Simulation summary

r²SCAN+rVV10 run on beryllium-doped wurtzite ZnO (8.33% of cation sites), (0001) epitaxial film, biaxial strain of +3%, alloy modelled by one Zn44Be4O48 SQS, spatially uniform P reversal passing through hexagonal BN-like layers finished: volume per cation site (TS) = 21.62 Å^3, c/a at the transition state = 1.423, calculated band gap (at the transition state) = 1.6 eV
PBEsol (partly with r²SCAN force constants) + T-matrix and Boltzmann transport run on zinc-blende InP (space group F-43m), Cr on In's site, neutral, 3 unpaired electrons (remark: the same calculation in r2SCAN missed its lab check; leaves out scattering by the defect's spin or reorientation; rough, as its electronic state depends on the k-points; sensitive to a small gap between the defect's levels) finished: defect concentration giving ΔκL/κL,0 = −10% at 300 K = 1e+18 per cm³, defect concentration giving ΔκL/κL,0 = −50% at 300 K = 1.6e+19 per cm³
B3LYP-D4/C-PCM with 12 explicit outer waters run on aqueous [Sn(C3H3O4)(H2O)3]⁺, seesaw, singlet, ligand bound by 1 carboxyl O, protonated at carboxyl O; ligand, in any protonation state: malonate finished: mean coordination bond length ⟨Sn–O(carboxyl)⟩ = 2.516 angstrom, mean bond length ⟨Sn–Ow⟩ = 2.302 angstrom, number of solute–outer water hydrogen bonds with the solute as donor = 5, number of solute–outer water hydrogen bonds with the solute as acceptor = 4
PBEsol ΔSCF on r²SCAN+rVV10 geometries run on bare β-Si3N4 (0001) surface, surface Si atom (bonded to 3 N, and to C of the adsorbate; 0.1 Å below the adsorbate-free surface's top heavy atom) beside reacted C2H6 (split into C2H5 (on Si) and H (on N)), adsorbed at a surface density of 0.67 × 10¹⁴ per cm² (remark: its lab check passed, but had no case like this; the surface is metastable, as it has a lower form; other products may be lower) finished: Si 2p3/2 core-level binding energy (CLBE, from the surface's pre-adsorption vacuum level, aligned to one measured peak) = 105.90 eV, binding energy offset of the silicon 2p3/2 photoemission peak from the substrate's own peak = -0.83 eV
r²SCAN on HSE06 geometries run on zinc blende GaP, Zn_Ga–H_i, charge -1, spin 1/2, about Cs symmetry, nucleus: Ga with 4 P at 2.36 Å, 3.89 Å from the atom with the most spin (remark: this charge is never the stable one) finished: atomic spin population (Voronoi partitioning) = 0.019 electrons
RPBE//r²SCAN+rVV10 run on Si(111) with one Cl bonded to every outermost Si atom, etch step Br2(g) → 2 Br (near the surface, with no covalent bond to it), with none of the surface's bonds parted (the first reaction of Br2 near the Si-Si back bond of (*Si)3SiCl), 1.15 nm^2 surface supercell (remark: not checked against measurements; the path was followed in a higher electronic state) finished: ΔE from the separated reactants to the product = 2.22 eV
r²SCAN with HSE06 band edges run on rhombohedral LiNbO3 (space group R3c, no. 161), Bi_Li defect (remark: spin-orbit coupling matters here, and is left out; an unsure finite-size correction; the host's gap is unsure) finished: (+4/+2) CTL above the VBM = 1.92 eV, (+4/+2) CTL below the CBM = 3.12 eV
PBEsol on HSE06 geometries run on alpha-quartz SiO2, S_O–F_i, charge 0, spin 1/2, about C1 symmetry, nucleus: S with 1 Si at 2.09 Å, part of the defect and with the most spin finished: CQ(³³S) = -36.3 MHz, atomic spin population (Voronoi partitioning) = 0.768 electrons